- TaNi₂Cu (P4/mmm): MACE-MPA-0 (machine-learned potential) (remark: doubtful: the cell is unstable against strain in DFT) shear modulus (Hill average) 36.24 GPa, Young's modulus (Hill average) 102.1 GPa, elastic constant C11 191.5 GPa, elastic constant C12 186.4 GPa, elastic constant C13 170.1 GPa, elastic constant C33 237.4 GPa
- RbKHgTe (F-43m): PET-OMat-S (machine-learned potential) shear modulus (Hill average) 7.82 GPa, Young's modulus (Hill average) 19.58 GPa, elastic constant C11 22.01 GPa, elastic constant C12 8.77 GPa, elastic constant C44 8.74 GPa, Poisson's ratio (Hill average) 0.252
- ordered Mg₀.₂₅Zn₀.₇₅S₀.₇₅Te₀.₂₅ (Amm2): PET-MAD-S 1.6 (machine-learned potential) shear modulus (Hill average) 27.14 GPa, Young's modulus (Hill average) 71.08 GPa, highest zone-centre vibration of the computed cell 328.0 cm⁻¹, Poisson's ratio (Hill average) 0.310, longitudinal speed of sound in a polycrystal 4.902 km/s, transverse speed of sound in a polycrystal 2.574 km/s
- Mg2Zn3CdO6 (P1): MACE-MPA-0+D3(BJ) (machine-learned potential) shear modulus (Hill average) 36.10 GPa, Young's modulus (Hill average) 98.48 GPa, highest zone-centre vibration of the computed cell 543.0 cm⁻¹, energy of mixing from MgZn2O3 and MgCd2O3 in the Cc structure 10.31 meV/atom, Poisson's ratio (Hill average) 0.364, longitudinal speed of sound in a polycrystal 5.843 km/s
- ordered GaAs₀.₈Sb₀.₂ (Imm2): PET-OMAD-S (machine-learned potential) shear modulus (Hill average) 36.21 GPa, Young's modulus (Hill average) 90.42 GPa, Poisson's ratio (Hill average) 0.248, Vickers hardness (empirical estimate) 5.468 GPa, longitudinal speed of sound in a polycrystal 4.486 km/s, transverse speed of sound in a polycrystal 2.595 km/s
- ScZr₂N₃ (P-3m1): PET-OMat-S (machine-learned potential) shear modulus (Hill average) 146.4 GPa, Young's modulus (Hill average) 359.8 GPa, elastic constant C11 410.0 GPa, elastic constant C12 121.4 GPa, elastic constant C13 132.6 GPa, elastic constant C33 396.3 GPa
- CsKTe (F-43m): PET-OMat-S+D3(BJ) (machine-learned potential) shear modulus (Hill average) 4.17 GPa, Young's modulus (Hill average) 11.26 GPa, elastic constant C11 20.06 GPa, elastic constant C12 8.76 GPa, elastic constant C44 3.40 GPa, Poisson's ratio (Hill average) 0.350
- Cs₅AuO₂Te (P4/mmm): GAM shear modulus (Hill average) 6.41 GPa, Young's modulus (Hill average) 17.03 GPa, elastic constant C11 27.18 GPa, elastic constant C12 7.91 GPa, elastic constant C13 11.14 GPa
- CaCrO4 (I41/amd): DFT (r2SCAN) shear modulus (Hill average) 30.41 GPa, Young's modulus (Hill average) 80.98 GPa, elastic constant C11 152.0 GPa, elastic constant C12 22.96 GPa, elastic constant C13 47.75 GPa, elastic constant C33 192.6 GPa
- CaZrN2 (R-3m): DFT (r2SCAN) shear modulus (Hill average) 133.6 GPa, Young's modulus (Hill average) 319.8 GPa, elastic constant C11 381.6 GPa, elastic constant C12 90.45 GPa, elastic constant C13 72.89 GPa
- LaHgPO (P4/nmm): DFT-PBEsol shear modulus (Hill average) 32.31 GPa, Young's modulus (Hill average) 84.86 GPa, elastic constant C11 168.0 GPa, elastic constant C12 47.54 GPa, elastic constant C13 49.38 GPa
- Fr₂CdTe₂ (Ibam): DFT-PBEsol shear modulus (Hill average) 5.15 GPa, Young's modulus (Hill average) 13.89 GPa, Poisson's ratio (Hill average) 0.348, longitudinal speed of sound in a polycrystal 1.934 km/s, transverse speed of sound in a polycrystal 0.934 km/s
- MoCr₂Al (Fm-3m): PET-OMat-S (machine-learned potential) shear modulus (Hill average) 103.9 GPa, Young's modulus (Hill average) 253.9 GPa, elastic constant C11 273.4 GPa, elastic constant C12 91.88 GPa, elastic constant C44 113.7 GPa, Poisson's ratio (Hill average) 0.222
- Mg₃Zn₂Ag₃ (P-62m): SevenNet-0 (machine-learned potential) shear modulus (Hill average) 19.20 GPa, Young's modulus (Hill average) 52.02 GPa, elastic constant C11 92.33 GPa, elastic constant C12 51.28 GPa, elastic constant C13 50.03 GPa, elastic constant C33 63.21 GPa
- TlAgTe (P-6m2): PET-MAD-S 1.6 (machine-learned potential) shear modulus (Hill average) 10.78 GPa, Young's modulus (Hill average) 28.76 GPa, elastic constant C11 63.62 GPa, elastic constant C12 44.94 GPa, elastic constant C13 12.32 GPa, elastic constant C33 29.81 GPa
- ZrAuAl (F-43m): PET-OMAD-S (machine-learned potential) shear modulus (Hill average) 58.53 GPa, Young's modulus (Hill average) 152.8 GPa, elastic constant C11 196.4 GPa, elastic constant C12 97.69 GPa, elastic constant C44 65.58 GPa, Poisson's ratio (Hill average) 0.305
- Sr₃Cu₂O₅ (Immm): MACE-MPA-0 (machine-learned potential) shear modulus (Hill average) 57.18 GPa, Young's modulus (Hill average) 144.6 GPa, Poisson's ratio (Hill average) 0.265, longitudinal speed of sound in a polycrystal 5.740 km/s, transverse speed of sound in a polycrystal 3.248 km/s, elastic Debye temperature 442.0 K
- LiScAuTl (F-43m): DFT-PBEsol shear modulus (Hill average) 41.55 GPa, Young's modulus (Hill average) 107.7 GPa, elastic constant C11 111.1 GPa, elastic constant C12 76.60 GPa, elastic constant C44 73.76 GPa
- Li₆Cl₂I₃Br (P1): PET-OMAD-S (machine-learned potential) shear modulus (Hill average) 5.82 GPa, Young's modulus (Hill average) 15.82 GPa, highest zone-centre vibration of the computed cell 368.6 cm⁻¹, energy of mixing from Li3ClI2 and Li3ClBr2 in the Imm2 structure 2.436 meV/atom, Poisson's ratio (Hill average) 0.359, longitudinal speed of sound in a polycrystal 2.955 km/s
- Y₄Ir₂AgAuC₂ (I4/mmm): PET-OMat-S (machine-learned potential) shear modulus (Hill average) 55.20 GPa, Young's modulus (Hill average) 142.7 GPa, highest zone-centre vibration of the computed cell 944.3 cm⁻¹, Poisson's ratio (Hill average) 0.293, longitudinal speed of sound in a polycrystal 4.546 km/s, transverse speed of sound in a polycrystal 2.461 km/s
- Ta₅ZrC₃ (P3m1): MACE-MPA-0 (machine-learned potential) (remark: doubtful: the cell is unstable against strain in DFT) shear modulus (Hill average) 94.86 GPa, Young's modulus (Hill average) 252.1 GPa, elastic constant C11 432.3 GPa, elastic constant C12 153.2 GPa, elastic constant C13 153.6 GPa, elastic constant C33 423.4 GPa
- Cd₆S₃Se₂Te (P-4m2): Stillinger-Weber (force field) shear modulus (Hill average) 32.24 GPa, Young's modulus (Hill average) 80.83 GPa, elastic constant C11 97.33 GPa, elastic constant C12 27.49 GPa, elastic constant C13 37.82 GPa, elastic constant C33 91.16 GPa
- CdZnIn4O8 (R3m): PET-MAD-S 1.6 (machine-learned potential) shear modulus (Hill average) 44.66 GPa, Young's modulus (Hill average) 121.8 GPa, elastic constant C11 236.0 GPa, elastic constant C12 123.8 GPa, elastic constant C13 105.0 GPa, elastic constant C33 210.6 GPa
- VPd (P2/m): SevenNet-l3i5 (machine-learned potential) shear modulus (Hill average) 48.83 GPa, Young's modulus (Hill average) 135.2 GPa, Poisson's ratio (Hill average) 0.384, longitudinal speed of sound in a polycrystal 5.302 km/s, transverse speed of sound in a polycrystal 2.300 km/s, elastic Debye temperature 319.8 K